When hexagonal ScPtGa (P6̄m2) is calculated with hybrid DFT (HSE06), the lowest optical phonon at the zone centre (negative if imaginary) is 105.6 cm⁻¹.
When rhombohedral Ca₂Cu₃Sb (R3̄m) is calculated with DFT (PBEsol), the elastic constant C33 is 92.14 GPa, the elastic constant C44 is 31.80 GPa, the Drude plasma energy (mean over directions) is 4.183 eV, the Drude plasma energy (in the basal plane) is 3.306 eV, the Drude plasma energy (along c) is 5.535 eV and the resistivity times mean free path, ρλ (mean over directions) is 16.55 10⁻¹⁶ Ω m².
When tetragonal La₃Zn₂Ga (P4/mmm) ((100)-plane biaxial strain: +0.75%) is calculated with hybrid DFT (HSE06), the calculated band gap is 0.0 eV.
When cubic Ba₂YPdO₆ (Fm3̄m) is calculated with DFT (PBEsol), the formation energy is -2.3 eV/atom.
We ran LAK on tetragonal LiYTe₂ (I4₁/amd) (remark: doubtful: it includes the strain energy of another functional's geometry) and found that its formation energy is -1.4 eV/atom.
We ran DFT (PBEsol) on rhombohedral Au₂In₃Sn (R3m) and found that its bulk modulus is 73 GPa.
We ran DFT (LDA) on tetragonal FeMn₄ (I4/m) (remark: not the ground state; doubtful) and found that its formation energy is 0.0 eV/atom.
When orthorhombic MoIrGeSi (Cmmm) is calculated with optPBE-vdW, the density of states within about 0.2 eV of the Fermi level is 0.585 states/eV per atom.